First-principles data

Task: estimate the the study of a defect (r²SCAN, against HSE06's band edges) result for interstitial H in Ag3VTe4 (space group P-43m).
Answer: defect's formation energy in mid-gap, under the growth that favours it 1.48 eV

Q: What does r²SCAN give for a (211)-oriented surface of SmPt3Ge (space group P4/nmm)?
A: The surface energy is 1.38 J/m2.

Task: estimate the derived from HSE06, and from the study of self-trapping (r²SCAN+rVV10, with the carrier's self-interaction removed), with any spin-orbit correction result for NaSi13C12H9 (space group P1).
Answer: theoretical band gap, with any spin-orbit shift, less the depth of the self-trapped hole's level 1.90 eV

Task: estimate the r²SCAN result for K3Bi3Se4S2 (space group P-3m1).
Answer: energy of formation -0.92 eV/atom